When Pt7YSb2P2 (space group I4/mmm, No. 139) is calculated with r²SCAN, the Sb 5p orbital occupancy per atom is 3.1, the EF-referenced center of mass of the occupied Sb 5p partial DOS is -3.51 eV, the P 3p orbital occupancy per atom is 3.4 and the EF-referenced center of mass of the occupied P 3p partial DOS is -5.10 eV. We ran r2SCAN+rVV10 on SeBr2Cl3F6 (space group C2/m, No. 12) and found that its F 2p orbital occupancy per atom is 5.3 and its EF-referenced center of mass of the occupied F 2p partial DOS is -5.91 eV. When CaPbTeO6 (space group P312) is calculated with r²SCAN, the Pb 6s orbital occupancy per atom is 0.9, the occupied Pb 6s band center relative to the valence band maximum is -6.71 eV, the Pb 6p orbital occupancy per atom is 0.9, the occupied Pb 6p band center relative to the valence band maximum is -3.26 eV, the Te 5s orbital occupancy per atom is 0.7 and the occupied Te 5s band center relative to the valence band maximum is -9.03 eV. We ran r2SCAN+rVV10 on Th2AcRb3Te6 (space group C2/m, No. 12) and found that its Th 5f orbital occupancy per atom is 0.5, its EF-referenced center of mass of the occupied Th 5f partial DOS is -2.75 eV, its Te 5s orbital occupancy per atom is 1.7, its EF-referenced center of mass of the occupied Te 5s partial DOS is -11.82 eV, its Te 5p orbital occupancy per atom is 4.6 and its EF-referenced center of mass of the occupied Te 5p partial DOS is -3.50 eV. We ran r²SCAN on WBaTeO5F2 (space group P2_1/c, No. 14) and found that its Te 5p orbital occupancy per atom is 1.8, its occupied Te 5p band center relative to the valence band maximum is -4.13 eV, its O 2p orbital occupancy per atom is 4.9, its occupied O 2p band center relative to the valence band maximum is -2.44 eV, its F 2p orbital occupancy per atom is 5.7 and its occupied F 2p band center relative to the valence band maximum is -3.03 eV. When NbCo4Ga (space group F-43m) is calculated with r²SCAN, the Nb 4d orbital occupancy per atom is 4.4, the EF-referenced center of mass of the occupied Nb 4d partial DOS is -3.01 eV, the Co 3d orbital occupancy per atom is 7.8, the EF-referenced center of mass of the occupied Co 3d partial DOS is -2.88 eV, the Ga 4s orbital occupancy per atom is 1.2 and the EF-referenced center of mass of the occupied Ga 4s partial DOS is -7.78 eV. We ran r²SCAN on InAgLaSr (space group F-43m, No. 216) and found that its In 5s orbital occupancy per atom is 1.4, its EF-referenced center of mass of the occupied In 5s partial DOS is -5.21 eV, its In 5p orbital occupancy per atom is 2.7 and its EF-referenced center of mass of the occupied In 5p partial DOS is -1.04 eV. We ran r²SCAN on NiCrP2 (space group Pmc2_1, No. 26) and found that its Cr 3d orbital occupancy per atom is 5.3, its EF-referenced center of mass of the occupied Cr 3d partial DOS is -2.55 eV, its Ni 3d orbital occupancy per atom is 8.8, its EF-referenced center of mass of the occupied Ni 3d partial DOS is -2.94 eV, its P 3p orbital occupancy per atom is 3.6 and its EF-referenced center of mass of the occupied P 3p partial DOS is -4.91 eV.